- α-cristobalite SiO2(101) surface with 4.9 single silanols/nm², etch step (*O)3SiF + HF(g) + H2O(g) → (*O)2SiF2 + *OH + H2O(g) (HF breaking the Si-O back bond, with H2O as the proton's relay; biaxially strained by +2%), cell area 1.70 nm²: transition-state theory on rev-vdW-DF2//r2SCAN+rVV10 (remark: r2SCAN+rVV10 missed its lab check on barriers; a higher saddle may lie on the way; a lower path may exist) log10 of the rate constant in s⁻¹ for reaction from the adsorbed state at 25 °C -8.1, log10 of the rate constant in s⁻¹ for reaction from the adsorbed state at 250 °C 0.1, log10 of the rate constant in s⁻¹ for reaction from the adsorbed state at 600 °C 4.4